Q: What does r²SCAN give for RbBiSe$_{2}$ (rubidium bismuth selenide) [#166]?
A: The crystallographic density D$_{x}$ is 5.810 g/cm³, the average nearest-neighbor distance is 3.095 Å, the a is 4.316 Å, the c is 24.05 Å and the average of the 6 shortest interatomic distances from the Bi site is 2.979 Å.